First-principles data

[r2SCAN+rVV10] ZrSe2S in P21/m, monoclinic: rms displacement along one axis at 298 K (Zr) = 0.081 Å, rms displacement along one axis at 298 K (Se) = 0.095 Å, rms displacement along one axis at 298 K (S) = 0.105 Å
[r2SCAN+U] MgNiO3 in R-3, rhombohedral: rms displacement along one axis at 298 K (Mg) = 0.068 Å, rms displacement along one axis at 298 K (Ni) = 0.050 Å, rms displacement along one axis at 298 K (O) = 0.066 Å